r2SCAN+rVV10 gives amorphous HfSiAlO<sub>x</sub>N<sub>y</sub> (Hf:Si:Al = 56:27:17, O:N = 94:6) (remark: a learned potential made the glass) a density of 6.67 g/cm^3. r2SCAN with HSE06's shift gives amorphous Ge<sub>0.25</sub>Sb<sub>0.24</sub>Te<sub>0.18</sub>Se<sub>0.33</sub> (remark: a learned potential made the glass; this method failed a lab check: Tauc gap, between like materials) a calculated Tauc gap energy E<sub>T</sub> of 0.701 eV. r2SCAN+rVV10 gives amorphous As<sub>0.14</sub>Te<sub>0.54</sub>S<sub>0.32</sub> (remark: a learned potential made the glass; this method failed its lab check; its conductivities tend to be low) a thermal conductivity at 600 K from Allen-Feldman theory of 0.146 W/(m·K). r2SCAN+rVV10 predicts that amorphous Al<sub>0.55</sub>Si<sub>0.4</sub>B<sub>0.05</sub>O<sub>1.7</sub> (remark: a learned potential made the glass) has a harmonic lattice specific heat C<sub>V</sub> at 100 K of 0.250 J/g·K, a harmonic lattice specific heat C<sub>V</sub> at 150 K of 0.413 J/g·K, a harmonic lattice specific heat C<sub>V</sub> at 200 K of 0.554 J/g·K, a harmonic lattice specific heat C<sub>V</sub> at 250 K of 0.672 J/g·K, a harmonic lattice specific heat C<sub>V</sub> at room temperature of 0.768 J/g·K and a harmonic lattice specific heat C<sub>V</sub> at 400 K of 0.910 J/g·K. r2SCAN+rVV10 predicts that amorphous In<sub>0.95</sub>Zn<sub>0.05</sub>O<sub>1.48</sub> (remark: a learned potential made the glass; this method failed its lab check; its conductivities tend to be low) has a thermal conductivity at 600 K from Allen-Feldman theory of 0.893 W/(m·K). DFT-HSE06 predicts that a Ca interstitial in amorphous La–O (40 at.% La and 60 at.% O) (mean over sites) (remark: this method failed its lab check; a learned potential made the glass; only 2 of 4 sites gave a value) has an effective Hubbard U in charge state +1 of 0.52 eV. r2SCAN+rVV10 gives amorphous Zn<sub>0.4</sub>Ga<sub>0.24</sub>Si<sub>0.21</sub>Sn<sub>0.15</sub>O<sub>1.48</sub> (remark: a learned potential made the glass; this method failed its lab check; its conductivities tend to be low) a k<sub>AF</sub> (T = 300 K) of 0.699 W/(m·K) and a thermal diffusivity α at room temperature of 0.291 mm²/s. DFT-HSE06 predicts that P on Ta's site in amorphous Ta2O5 (mean over sites) (remark: this method missed its lab check; a learned potential made the glass; only 1 of 6 sites gave a value) has a vertical charge transition level above the VBM, charge -1 to 0 of 1.30 eV, a vertical transition level (-1 → 0), depth below the conduction band minimum of 3.54 eV, a vertical charge transition level above the VBM, charge -1 to -2 of 4.68 eV and a vertical transition level (-1 → -2), depth below the conduction band minimum of 0.16 eV.